Computed values

r2SCAN run on interstitial H near the interface of amorphous HfO2 on amorphous SiO2, 0.4 Å into the amorphous SiO2 from interface 2, bonded to 1 O at charge +1, bonded to 1 Si at charge -1 (remark: one site in one model; a metastable level in HSE06; the H stays a proton, with its electrons on the stack's own atoms; not converged with the cell's size; its depth differs with its charge; the same calculation in HSE06 missed its lab check) finished: transition level above valence band of amorphous HfO2 (0/-1) = 1.38 eV
HSE06 run on an O vacancy near the interface of amorphous HfO2 on amorphous Al2O3, 1.7 Å into the amorphous HfO2 from interface 2, at a site bonded to 1 Al + 2 Hf (remark: one site in one model; the glass itself may hold the carrier; includes a wider rearrangement of the stack; the carrier is trapped on other atoms nearby; not converged with the cell's size; this method missed its lab check) finished: transition level above valence band of amorphous HfO2 (+1/0) = 4.84 eV, transition level below conduction band of amorphous HfO2 (+1/0) = 0.71 eV, transition level above valence band of amorphous Al2O3 (+1/0) = 4.59 eV, transition level below conduction band of amorphous Al2O3 (+1/0) = 0.85 eV